Calculated properties

post-perovskite ferric oxide [#63] by r2SCAN+U, by a search for non-collinear orders → M<sub>tot</sub> (noncollinear) 0.00 μB per formula unit
Bi<sub>3</sub>O<sub>4</sub> [#2] by r2SCAN+rVV10 → ΔH<sub>f</sub> -1.25 eV per atom
Y2AgNiO5 [Pna21] by r2SCAN+U → volume per atom 13.7 Å3/atom
MnNi2Bi [Pmmn] by r2SCAN+rVV10 → calculated density 9.21 g/cc, formation energy with respect to competing phases 69 meV per atom, atomization energy per atom 4.06 eV per atom, total DOS at the Fermi energy 0.39 per eV per atom